Calculated properties

With r2SCAN meta-GGA, we obtain for Ti substituting for Si at the coincidence interface of Si-terminated CoSi2(111) with Ti(0001) (most stable solute site, one solute atom every 0.86 nm², 7:12 match of surface cells, rotated 10.9°, Ti strained -2.2% and -2.2% in-plane) (remark: an idealized interface, with no sites tried inside the Ti; the partner has distorted; the host has moments that may be an artifact; the interface was relaxed in a higher electronic state) a shortest Ti–Co interatomic distance involving the solute of 2.35 Å, a shortest Ti–Si interatomic distance involving the solute of 2.58 Å, a Bader partial charge of the Ti impurity atom of 1.43 e and a Voronoi cell volume of the Ti solute of 13.9 Å^3.